{"compound": "Ti2SnSe6", "space_group": "C2/m", "method": "r2SCAN+rVV10", "remark": "doubtful: so small a gap may close between the k-points", "computed VBM–CBM gap [eV]": 0.10}
{"compound": "Ag2CaAs2", "space_group": "P-3m1", "method": "HSE12", "computed VBM–CBM gap [eV]": 0.00}
{"compound": "Ni5SbTe2", "space_group": "I4/mmm", "method": "rVV10+SOC", "computed VBM–CBM gap [eV]": 0.00}
{"compound": "PdPtSe4", "space_group": "C2/m", "system": "-1.5% biaxial strain in the (100) plane", "method": "rVV10", "computed VBM–CBM gap [eV]": 0.00}
{"compound": "ZnNiRuY2", "space_group": "Imm2", "method": "HSEsol", "computed VBM–CBM gap [eV]": 0.00}
{"compound": "CuIrMoV", "space_group": "Pmmm", "method": "MS-PBEl", "computed VBM–CBM gap [eV]": 0.00}
{"compound": "GaZn2Sc3", "space_group": "P-3m1", "system": "+0.8% biaxial strain in the (0001) plane", "method": "HSE06", "computed VBM–CBM gap [eV]": 0.00}
{"compound": "Fe2CoPt6Ni3", "space_group": "C2/m", "method": "r2SCAN+rVV10", "computed VBM–CBM gap [eV]": 0.00}
{"compound": "Al3InSbAs3", "space_group": "Pm", "method": "HSEsol", "computed VBM–CBM gap [eV]": 1.28}
{"compound": "H4GeNCl3", "space_group": "R3", "system": "at 2 GPa", "method": "r2SCAN+rVV10", "computed VBM–CBM gap [eV]": 1.18}
{"compound": "Zn2Ag4Si2Se7S", "space_group": "P1", "method": "HSE06", "computed VBM–CBM gap [eV]": 2.17}
{"compound": "In2RbKAs2O", "space_group": "Cm", "method": "HSE06", "computed VBM–CBM gap [eV]": 1.47}